Computed values

Calculations on orthorhombic ordered Sc0.5Ga0.5N [Pmmn] with WC (remark: doubtful: it includes the strain energy of another functional's geometry) yield an enthalpy of formation of -1.09 eV/atom.
With r²SCAN+SOC, we obtain for Li2NaInI4 [P2/m] (remark: doubtful: it includes the strain energy of another functional's geometry) an enthalpy of formation of -1.26 eV/atom.
Calculations on Cd4SnSiO8 [I-4] with MACE-MPA-0 (machine-learned potential) yield an enthalpy of formation of -1.64 eV/atom.
With DFT (r2SCAN), we obtain for monoclinic Sc4PTe4 [C2/m] an enthalpy of formation of -1.51 eV/atom.
In experiments on TaAl (phase not stated), the formation enthalpy is -19.2 kcal/mol (298 K). Calculations on hexagonal TaAl [P-6m2] with TM yield an enthalpy of formation of -0.19 eV/atom.
With MACE-MPA-0+D3(BJ) (machine-learned potential), we obtain for monoclinic ordered MoS0.5Se1.5 [C2/m] an enthalpy of formation of -0.76 eV/atom.
With optB88-vdW, we obtain for monoclinic MgCu2SiS2Se2 [C2] an enthalpy of formation of -0.68 eV/atom.
Calculations on rhombohedral Mg2CdZnS4 [R3m] with hybrid DFT (HSE06) yield an enthalpy of formation of -1.11 eV/atom.
With DFT (r2SCAN), we obtain for monoclinic Be2Si2BiSb3 [C2] an enthalpy of formation of 0.10 eV/atom.
With PBEsol+D3, we obtain for orthorhombic Sn2OFI [Cmme] (remark: doubtful: it includes the strain energy of another functional's geometry) an enthalpy of formation of -1.48 eV/atom.
Calculations on KAg3ZrSe4 [P-43m] with hybrid DFT (HSE06) (remark: doubtful: it includes the strain energy of another functional's geometry) yield an enthalpy of formation of -0.89 eV/atom.
With vdW-DF, we obtain for Ti3Ir [Cmcm] an enthalpy of formation of -0.59 eV/atom.
With hybrid DFT (HSE06), we obtain for Sn5GeSiC3 [Cm] an enthalpy of formation of 0.74 eV/atom.
With rVV10, we obtain for trigonal Sn3Se4Te2 [P-3m1] an enthalpy of formation of -0.21 eV/atom.
Calculations on AgCu2SiS4 [I-42m] with r²SCAN+D3(BJ) yield an enthalpy of formation of -0.53 eV/atom.
Calculations on tetragonal HfGeN2O [I4mm] with DFT (LDA) yield an enthalpy of formation of -1.39 eV/atom.
With r²SCAN+SOC, we obtain for tetragonal InHfSb [P4/nmm] an enthalpy of formation of -0.29 eV/atom.
Calculations on stannite copper zinc germanium sulfide [I-42m] with hybrid DFT (HSE06) yield an enthalpy of formation of -0.57 eV/atom.
Calculations on In2Ga2PSb3 [P3m1] with PET-MAD-S 1.6 (machine-learned potential) yield an enthalpy of formation of -0.17 eV/atom.
With DFT (r2SCAN), we obtain for trigonal Pb5ZnSe2Te4 [P3m1] an enthalpy of formation of -0.40 eV/atom.
With PET-OMat-S (machine-learned potential), we obtain for rhombohedral Ir2NiAu2 [R-3m] an enthalpy of formation of 0.20 eV/atom.
With DFT-PBEsol, we obtain for monoclinic Mg2HgO3 [C2/c] an enthalpy of formation of -1.82 eV/atom.
As measured, SnSe2 (P-3m1) has a formation enthalpy of -124.7 kJ/mol, or -0.4308 eV/atom (298 K). With DFT (r2SCAN), we obtain for hexagonal tin diselenide (SnSe2) [P63/mmc] (remark: doubtful: it includes the strain energy of another functional's geometry) an enthalpy of formation of -0.14 eV/atom.
With DFT (r2SCAN), we obtain for triclinic Zn2Hf2S5O [P1] an enthalpy of formation of -1.58 eV/atom.